Simulation summary

Compound  Case  Functional  Remark  Energy referenced to the AbbA BccB configuration [meV per unit cell]  Vertical distance between the nearest atomic planes of adjacent layers [Å]  Electrostatic potential of the top vacuum region relative to the bottom one [mV]
parallel bilayer of InSe with its upper layer shifted 1/6 of the cell's long diagonal from AbbA AbbA stacking  at +2% biaxial strain, sites lettered from the bottom, anions in capitals, AbbA BccB is at 1/3  r2SCAN+rVV10  not checked against measurements  62.75  3.557  2.3